crystal; symmetry; case; theory; remark; result
ZrNi2Si2; I4/mmm; +1% biaxial strain in the (001) plane; CHGNet 0.3.0 (machine-learned potential); -; "energy relative to the unstrained cell 1.410 meV/atom; mean in-plane stress, positive in tension 1.633 GPa"
TaHf7N4; P3m1; -; MACE-MPA-0 (machine-learned potential); without LO-TO splitting; top optical phonon 462 cm⁻¹
zinc blende BeSe; -; -2% biaxial strain in the (111) plane; DFT (r2SCAN); -; mean electron mass 0.34 electron masses
CaIn2GeO6; R-3; -; MACE-MPA-0 (machine-learned potential); -; volume 13.9 Å³ per atom
AlSe; Fm-3m; -; hybrid DFT (HSE06); -; calculated band gap 0.00 eV
Pb4CdS3Se2; I4mm; -; PET-OMat-S (machine-learned potential); -; lowest optical phonon at the zone centre (negative if imaginary) -28.82 cm⁻¹
Sr4Ni3PdIn4; Pm; -1% biaxial strain in the (010) plane; DFT (r2SCAN); -; volume 23.5 Å³ per atom
HgPb2SnS4; Cmmm; -; DFT (r2SCAN); -; energy of formation -0.43 eV per atom